DFT results

1. α-cristobalite SiO2(101) with 4.9 single silanols per nm², band of the Hf-O stretch of O bonded to Hf and Zr (mixed with the Zr-O stretch of O bonded to Hf and Zr; one mode per cell) at the reacting site after the step Zr-O-H* + HfCl4 → Zr-O-HfCl3* + HCl (earlier: ZrCl4 binds at O-H and loses Cl as HCl, then H2O replaces the grafted group's Cl with OH, releasing HCl (three times)), 1.6 nm² cell: r2SCAN+rVV10 (remark: the product may have lower forms) mean length of the stretching bonds 1.953 Å, Cartesian force constant between the bond's two atoms (along the bond) 17.4 eV/Å²